First-principles data

Crystal & Space group & Case & Functional & Result \\
\hline
MgPd6Sb & Fm-3m & - & r2SCAN & density 10.41 g/cm³; energy above competing phases -10 meV/atom; cohesive energy 4.07 eV/atom; states at Fermi level 0.45 per eV per atom \\
Na2LiRhH4 & #63 & - & r2SCAN & density 2.76 g/cm³; energy above competing phases 25 meV/atom; cohesive energy 2.68 eV/atom \\
CaRh2Sn2 & #129 & - & r2SCAN & density 7.54 g/cm³; energy above competing phases -4 meV/atom; cohesive energy 4.56 eV/atom; states at Fermi level 0.48 per eV per atom \\
Au7PS6 & #198 & - & r2SCAN & density 7.89 g/cm³; energy above competing phases 74 meV/atom; cohesive energy 3.29 eV/atom \\
CaPt2Zn2 & #139 & - & r2SCAN+rVV10 & density 10.29 g/cm³; energy above competing phases 44 meV/atom; cohesive energy 4.30 eV/atom; states at Fermi level 0.30 per eV per atom \\
RaZrO3 & #221 & - & r2SCAN & density 7.93 g/cm³; energy above competing phases -53 meV/atom; cohesive energy 6.65 eV/atom \\
Zr4BN2 & #63 & - & r2SCAN & density 6.72 g/cm³; energy above competing phases 56 meV/atom; cohesive energy 6.85 eV/atom; states at Fermi level 0.31 per eV per atom \\
HfRuP & #189 & without spin polarization & r2SCAN & density 11.55 g/cm³; cohesive energy 6.49 eV/atom; states at Fermi level 0.699 per eV per atom \\
ScPtGe & #62 & - & r2SCAN & density 9.97 g/cm³; energy above competing phases -91 meV/atom; cohesive energy 5.67 eV/atom; states at Fermi level 0.37 per eV per atom \\
kesterite Ag2ZnSiSe4 & - & - & r2SCAN+rVV10 & density 5.47 g/cm³; energy above competing phases 11 meV/atom; cohesive energy 3.40 eV/atom \\
SrPd2In5 & #71 & - & r2SCAN & density 7.69 g/cm³; energy above competing phases 23 meV/atom; cohesive energy 3.31 eV/atom; states at Fermi level 0.28 per eV per atom \\
SrY2O2 & I4/mmm & - & r2SCAN+rVV10 & density 3.58 g/cm³; energy above competing phases 79 meV/atom; cohesive energy 5.80 eV/atom; states at Fermi level 0.39 per eV per atom \\